Computed values

The (110) surface of LaOBiTe2 (space group P4/nmm) (8.5 Å film) was studied in HSE06, where its electron affinity equals 3.90 eV.
Within revTPSS, the scandium tantalate(0 1 0) surface (space group P-1) (t_film = 5.1 Å) is found to have an electron affinity of 1.06 eV.
Within HSE06@PBE, the Zn4S2SeTe(0 1 0) surface (space group Cm) (t_film = 4.0 Å) is found to have an electron affinity of 2.99 eV.
the rutile titanium dioxide(1 0 0) surface (t_film = 11.6 Å) was studied in PBE, where its electron affinity equals 5.54 eV. Experiment gives TiO2 (rutile, P42/mnm) an electron affinity of 3.9 eV (approximate).
A sheet of WTe2 was studied in HSE06, where its electron affinity equals 3.30 eV.
Within LDA, the (110) surface of Pb2SeS (space group P4/mmm) (6.1 Å film) is found to have an electron affinity of 3.42 eV.
Within PBEsol, the Zn2NCl(1 0 0) surface (space group Pna2_1) (t_film = 9.1 Å) is found to have an electron affinity of 3.92 eV.
Within LDA, the (010) surface of Zn2SSe (space group Pmc21) (13.7 Å film) is found to have an electron affinity of 4.10 eV.